DFT results

Compound, System, Functional, Remark, Result
low-density amorphous InGaZnO4 (5.24 g/cm³), "In atom (bonded to 5 O at 2.10 to 2.19 Å), pristine, quenched model 5", r²SCAN with semicore states, "such values missed their lab check, which had only other elements; a learned potential made the glass", QCC C_Q for In-115 -170 MHz
additional vanadium atom in the amorphous Ta36Si14N50 matrix, "seeded in the largest open-volume sites and relaxed, site-averaged", r²SCAN, not checked against measurements; a learned potential made the glass; the glass settled further at some sites, insertion energy relative to bulk V -0.67 eV
amorphous SiO2 with a surface OH concentration of 4.1 × 10¹⁴ cm⁻², "etch step (*O)3Si(OH) + HCl(g) → (*O)2SiCl(OH) + *OH (HCl breaking the Si-O back bond), initial d(Si–O) = 1.59, 1.61, 1.64, 1.65 Å at one Si site, 1.45 nm² supercell", ωB97M-V//r²SCAN+rVV10, "not checked against measurements; one patch of a glass that a learned potential made; one site of one small amorphous model; the surface is metastable, as it has a lower form", "energy of adsorption before the reaction step (negative if bound) -0.41 eV; reaction energy ΔE_r from the isolated reactants to the product 0.54 eV; energy of reaction at the most stable site found, referenced to the separated reactants -0.66 eV"
bare Mo(110), "Cl atom (bonded to Si, and to Mo of the surface) of intact adsorbed SiH2Cl2, coverage 0.89 per nm²", r²SCAN+rVV10, "at best metastable, as a reacted form is lower", Cl-Si bond distance 2.26 angstrom; interatomic distance of the Cl-Mo bond (adsorbate to substrate) 2.59 angstrom; vertical distance above the highest heavy atom of the adsorbate-free surface 2.6 angstrom
"hydroxylated monoclinic HfO2(001), with 7.6 bridging OH per nm²", "band of the bend of OH bonded to two Hf (the highest in wavenumber of 3 such; 2 modes per cell) at the reacting site before the step O-H* + SiMe3(NMe2) → O-SiMe3* + HNMe2, 1.1 nm² cell", GGA-PBEsol, such values missed their lab check in r2SCAN+rVV10, intensity-weighted band center in the harmonic approximation 1128 cm⁻¹
bare amorphous Al2O3 substrate, "reaction SiMe3(NMe2) → SiC4H12N* + CH3* (SiMe3(NMe2) = (dimethylamino)trimethylsilane), in-plane cell area 1.11 nm²", optB88-vdW//r²SCAN+rVV10, not checked against measurements; one patch of a glass that a learned potential made, "reaction energy with the products still adsorbed, referenced to the separated reactants -2.54 eV"
CH3C(O)2CHC(CH2)O* + O* → CH3C(O)2CHC(CH)O* + OH* on Ru(10-15), -, r²SCAN+rVV10//rev-vdW-DF2, the same calculation in rev-vdW-DF2 missed its lab check, activation energy relative to the separately adsorbed reactants 1.96 eV
zircon-type ZrSiO4, "O vacancy defect adjacent to a Zr vacancy defect, lowest-energy configuration for each charge state", DD-r²SCAN, not checked against measurements, (0/-2) transition level above the valence band 2.28 eV; pressure coefficient of ε(0/-2) − E_V 12 meV/GPa; pressure coefficient of the depth of the (0/-2) charge transition level below the conduction band edge 15 meV/GPa
m-HfO2(010) with TiN(001) top and bottom electrodes and 3.7 additional O atoms per nm², Hf atom (bonded to 1 N at 1.99 Å and 5 O at 2.04 to 2.36 Å; bonded to the added N; 3.0 Å into the monoclinic HfO2(010) from the electrode's outer plane) at interstitial N (1.7 Å into the monoclinic HfO2(010) from the electrode's outer plane) in a stack, r²SCAN, one small model of the interface; includes a wider rearrangement of the stack, q_Bader(Hf) in the ground state 2.61 e; occupancy gain of the atom carrying the core hole (states within about ±1 eV of E_F) 0.15
gas-phase silylation Si(CH3)3(N(CH3)2) + Si2H6 → CH3N(CH3)Si(CH3)2SiH3 + SiH3CH3, -, ωB97X-D3(BJ), -, d(Si-C) for the reacting bond of reactant 1 1.87 angstrom; BO_Mayer(Si–C) of the reacting bond in reactant 1 1.13; Hirshfeld partial charge on the Si atom of the first reactant 0.41 e; length of the reacting Si–Si bond in the second reactant 2.33 angstrom; Mayer bond order (MBO) of the second reactant's reacting Si–Si bond 0.95; Hirshfeld charge q(Si) at the reaction centre of the second reactant 0.2 e
bare Ir(111) surface, "surface Ir atom (bonded to 9 Ir, and to Ta of the adsorbate; 0.1 Å above the adsorbate-free surface's top heavy atom) beside intact adsorbed Ta(NMe2)5, coverage = 0.98/nm2", RPBE ΔSCF on r²SCAN+rVV10 geometries, "its lab check passed, but had no case like this; partly dissociated, with a bond stretched by over 18%", Ir 4f7/2 XPS peak position on a Fermi-referenced binding-energy scale calibrated with one measured line 60.33 eV; Ir 4f7/2 core-level shift with respect to the substrate line -0.48 eV
organosilica glass (SiCOH) with equimolar CH3 and Si (model composition Si22C22O33H66), "reaction Si-CH3 + HF → Si-F + CH4 of one molecule with one Si-CH3 bond, lowest among the bonds of this kind examined", r²SCAN+rVV10, this method missed its lab check on reaction energies; the glass is a bond-switching model, "ΔE_r (free gas + empty glass → reacted glass + free gaseous byproduct, < 0 if favorable) -1.73 eV"